Calculated properties

Calculations on P on Si's site with added H near the interface of SiO2 on Si0.75Ge0.25(001) strained to Si (at a depth of 3.5 Å in the Si0.75Ge0.25 from interface 1) with HSE06 (remark: one site in one model; shallow levels aren't counted; the passivant doesn't stay bonded at the defect) yield a stable charge with the Fermi level at the VBM of Si0.75Ge0.25 of 2 e and a stable charge with the Fermi level at the CBM of Si0.75Ge0.25 of 0.00 e. With HSE06, we obtain for Cu on Si's site near the interface of pseudomorphic Si0.75Ge0.25 on Si(001) (depth 2.0 Å in Si0.75Ge0.25 from interface 1, 4 Si nearest neighbours) (remark: one site in one model; shallow levels aren't counted) a stable charge with the Fermi level at the VBM of Si0.75Ge0.25 of 0.00 e and a stable charge with the Fermi level at the CBM of Si0.75Ge0.25 of -2 e.